{"formula": "Ca₃Al₂GaSi₂TaO₁₄", "sg": "C2", "xc": "GGA-PBEsol", "ΔE_f [eV/atom]": -2.97}
{"formula": "ScFClI", "sg": "R3m", "xc": "SevenNet-l3i5+D3(BJ) (machine-learned potential)", "ΔE_f [eV/atom]": -2.43}
{"formula": "MgCd₂S₂Te", "sg": "Imm2", "xc": "r²SCAN", "ΔE_f [eV/atom]": -0.93}
{"formula": "Mg₂SnK₂Te₄", "sg": "C2/m", "xc": "HSE", "ΔE_f [eV/atom]": -0.94}
{"formula": "TeSO4", "sg": "Ima2", "xc": "PBEsol+D3(BJ)", "remark": "doubtful: it includes the strain energy of another functional's geometry", "ΔE_f [eV/atom]": -1.18}
{"formula": "NbGe₂ (niobium digermanide)", "sg": "I4/mmm", "lab value": "NbGe2 (P6222): formation enthalpy = -20.8 kcal/mol (298 K)", "xc": "BEEF-vdW", "ΔE_f [eV/atom]": -0.23}
{"formula": "In3PSb2", "sg": "Pmm2", "xc": "r²SCAN", "ΔE_f [eV/atom]": -0.25}
{"formula": "SnInLiTe₃Se", "sg": "P1", "xc": "PET-OMAD-S (machine-learned potential)", "ΔE_f [eV/atom]": -0.42}
{"formula": "Al₂ZrSi", "sg": "I4/mmm", "xc": "TM", "ΔE_f [eV/atom]": -0.53}
{"formula": "YFr₃F₆", "sg": "I4/m", "xc": "r²SCAN+D3(BJ)", "remark": "doubtful: it includes the strain energy of another functional's geometry", "ΔE_f [eV/atom]": -3.55}
{"formula": "Ag₂ScMg", "sg": "Fm3̄m", "xc": "GGA-PBEsol", "ΔE_f [eV/atom]": -0.30}
{"formula": "In₂Ga₃As₃Bi₂", "sg": "R3m", "xc": "PET-OMat-S (machine-learned potential)", "ΔE_f [eV/atom]": -0.09}
{"formula": "ordered Mg₀.₇₅Cd₀.₂₅Se", "sg": "R3̄m", "xc": "GGA-PBEsol", "ΔE_f [eV/atom]": -1.05}
{"formula": "NbLaSrBaO₆", "sg": "Cm", "xc": "GGA-PBEsol", "ΔE_f [eV/atom]": -3.09}
{"formula": "InPdZr₆", "sg": "Pm3̄", "xc": "r²SCAN", "ΔE_f [eV/atom]": -0.30}
{"formula": "Bi₄HgCd₃As₄", "sg": "P3m1", "xc": "MACE-MPA-0 (machine-learned potential)", "ΔE_f [eV/atom]": 0.06}
{"formula": "MgBaPO₄F", "sg": "C2/c", "xc": "SevenNet-0+D3(BJ) (machine-learned potential)", "ΔE_f [eV/atom]": -3.02}
{"formula": "Hf₂In₂O₇", "sg": "C2/m", "xc": "SevenNet-l3i5 (machine-learned potential)", "ΔE_f [eV/atom]": -2.53}
{"formula": "Pd₃Cu₃V₂", "sg": "C222", "xc": "optB86b-vdW", "remark": "not the ground state; doubtful: it includes the strain energy of another functional's geometry", "ΔE_f [eV/atom]": -0.10}
{"formula": "Hf₃MgP₄", "sg": "Pm3̄m", "xc": "WC", "ΔE_f [eV/atom]": -1.13}
{"formula": "Ti₂Ge₃C₅", "sg": "R3m", "xc": "PET-OMAD-S (machine-learned potential)", "ΔE_f [eV/atom]": 0.20}
{"formula": "Ir₂NiMn₃Hf₆", "sg": "Immm", "xc": "r²SCAN+rVV10", "ΔE_f [eV/atom]": -0.49}
{"formula": "corundum-type Ti2O3", "sg": "R-3c", "lab value": "formation enthalpy = -1537 kJ/mol (298 K)", "xc": "r²SCAN", "ΔE_f [eV/atom]": -3.17}
{"formula": "Ir3PtAl4", "sg": "P4/mmm", "xc": "rVV10", "remark": "doubtful: it includes the strain energy of another functional's geometry", "ΔE_f [eV/atom]": -0.88}